* chromium iron sulfide CrFe3S6 in R-3, rhombohedral: GGA-PBEsol volume 14.0 Å³ per atom
* MgScZr intermetallic in I4mm, tetragonal: GGA-PBEsol calculated band gap 0.00 eV
* Ta5Cr4Mo intermetallic in P4/mmm, tetragonal: GGA-PBEsol bulk modulus 238 GPa
* BiAs2InSe2Te4 in Pm: mTASK calculated band gap 0.51 eV
* La2FePdGe4 in Amm2, no spin: GGA-PBEsol density of states within about 0.4 eV of the Fermi level 0.774 states/eV per atom, energy relative to the ferromagnetic start 3.32 meV per Fe atom
* magnesium tin sulfide Mg2SnS4 in I-42m, tetragonal: PET-MAD-S 1.6+D3(BJ) (machine-learned potential) lowest optical phonon at the zone centre (negative if imaginary) 113.6 cm⁻¹
* TaCoNiAl5 intermetallic in Pmm2, orthorhombic: r2SCAN+rVV10 volume 13.7 Å³ per atom
* lithium bismuth niobium oxide LiBi2NbO6 in P21/c, monoclinic: r2SCAN+D3(BJ) formation energy -2.04 eV per atom
* tantalum tin oxide Ta3SnO8 in P2, monoclinic: GGA-PBEsol (remark: doubtful: two programs disagree under PBEsol) extinction coefficient at 193 nm 1.628
* SrLi2Au2Al2 in R-3m, on the lattice of SrMg2Au2Al2: GGA-PBEsol bulk modulus 32 GPa
* indium gallium aluminum nitride InGa4AlN6 in Pmm2, orthorhombic: vdW-DF mean electron effective mass 0.19 electron masses
* Na2LaScTe4 in P2/m, on the lattice of Na2YScTe4: HSE calculated band gap 1.46 eV
* arsenic(III) fluoride in P63/mmc, hexagonal: HSE03 onset of strong absorption (10 per μm) 4.634 eV, reflectance at 589 nm 13.89 %, refractive index at 589 nm 2.188, extinction coefficient at 589 nm 0.000, refractive index at 193 nm 1.860, extinction coefficient at 193 nm 1.385
* lead niobium oxide Pb2NbO4 in I4/mmm, tetragonal, in the Ba2NbO4 lattice: r²SCAN calculated band gap 0.00 eV
* InAl2B2As5 in P1, triclinic, P1 atomic arrangement with 50% mixed pairs: GGA-PBEsol energy relative to the Cm order with 37% unlike pairs 10.18 meV/atom
* LaPdPb in P-6m2: r²SCAN calculated band gap 0.00 eV